First-principles data

| compound | symmetry | functional | result | observed |
|---|---|---|---|---|
| SiO₂ (silicon dioxide) | Cmce, #64 | r2SCAN | average electron effective mass 0.61 m₀ | SiO2 (amorphous): electron mass = 0.5 m_e (film, tunnelling effective mass, thermally grown thin oxide, Fowler-Nordheim tunnelling) |
| Ti2VMo2 | R-3m | r2SCAN | saturation magnetisation μ_0M_s 0.094 T; spin polarization P at the Fermi energy 0.0 % | - |
| InAuCa | P-6m2, #187 | r2SCAN | avg. Bader charge (Ca) 1.41 e; avg. Bader charge (Au) -1.23 e; avg. Bader charge (In) -0.18 e | - |
| IrScRa₂O₆ | Fm-3m, #225 | r2SCAN | Curie temperature 267 K; mean-field critical temperature 345 K; ΘCW 345 K; total magnon bandwidth W_mag 126 meV | - |
| In₃AgPd₂Y₂La | Amm2, #38 | r2SCAN | shear modulus of elasticity 32.9 GPa; Young's modulus 87.3 GPa; negative ratio of transverse to axial strain 0.33; density 7.86 g cm⁻³; bulk modulus (K) 83.0 GPa; universal anisotropy index A^U 0.95 | - |
| CrH₂Cl₆ | C2/c, #15 | r2SCAN+U+rVV10 | effective density of states in the valence band at room temperature 1.5e+20 cm⁻³; valence-band separation Ev1 − Ev2 within the VBM spin channel 0.06 eV; energy distance to the opposite-spin VBM 0.39 eV | - |
| Cu₅Ge₂ | Cmcm, #63 | r2SCAN | real part of the dielectric constant at a wavelength of 633 nm -16; dielectric loss factor ε″ at 633 nm wavelength 7.8 | - |
| Pd₉Ta₂Zr | I4/mmm, #139 | r2SCAN | DOS at EF with SOC 0.32 per eV per atom | - |
| Re₂Hg₅O₁₀ | P2₁/c, #14 | r2SCAN+rVV10 | compression modulus 43 GPa | - |
| Al₂Ba₃As₄ | Pnma, #62 | r2SCAN+rVV10 | shortest Al–As bond length 2.46 Å; shortest Ba–As bond length 3.21 Å | - |
| C₁₂H₈Cl₂N₂O₅ | P-1, #2 | HSE06 | calculated smallest direct band-gap energy Eg,dir 2.46 eV; calculated Eg (with SOC) 2.44 eV | - |
| La3Pt2Ga3 | P-62m | r2SCAN | free-carrier plasma frequency 3.74 eV; √⟨v_F²⟩ 4.37 ×10⁵ m/s; resistivity–mean free path product (ρλ) 16.2 ×10⁻¹⁶ Ω m²; lowest Drude plasma frequency 3.03 eV; max. plasma freq. 4.84 eV; resistivity–mean free path product along the best axis 9.57 ×10⁻¹⁶ Ω m² | - |